crystal  space group  functional  remark  formation energy from the elements [eV/atom]
NbSiC₂  No. 156  PET-OMat-S (machine-learned potential)  -  0.07
BiCo₅Gd₄Ho₈  No. 71  PBE+U  -  -0.26
Ni₄SiGe  No. 187  PET-OMat-S (machine-learned potential)  -  -0.38
AlGaPAs  I212121  DFT (PBE)  doubtful: it includes the strain energy of another functional's geometry  -0.45
Y2PTe2O  P-3m1  MACE-MPA-0 (machine-learned potential)  -  -1.09
LaBiAl2O6  P4/nbm  DFT (PBEsol)  -  -2.77
NbCu  R-3m  DFT (r2SCAN)  doubtful: it includes the strain energy of another functional's geometry  0.32
BaEuHf2O6  P4/mmm  DFT (PBEsol)  -  -3.44